Calculated properties

| crystal | symmetry | theory | computed E_gap [eV] | experiment |
|---|---|---|---|---|
| Cr3FeO6 | R3 | mBJ | 2.03 | - |
| 2H-WTe2 | P63/mmc | HSE06@PBE | 1.18 | WTe2 (1T', 6-layer polytype): band gap = 0.06 eV (quantum spin Hall monolayer on bilayer graphene/6H-SiC, scanning tunneling spectroscopy) |